When a surface Ru atom (bonded to O and 9 Ru, and to Si of the adsorbate; 1.0 Å below the adsorbate-free surface's top heavy atom; one of 2 alike) beside intact adsorbed SiH3 on Ru(0001)-(2×2) with 0.25 ML of O in hcp sites (0.99 nm⁻² coverage) is calculated with r2SCAN+rVV10 (remark: at best metastable, as a reacted form is lower), the internuclear distance of the ruthenium-oxygen bond is 2.05 Å, the shortest Ru–Ru bond length is 2.57 Å, the largest bonded Ru–Ru distance is 2.85 Å and the surface–adsorbate Ru–Si bond length is 2.45 Å.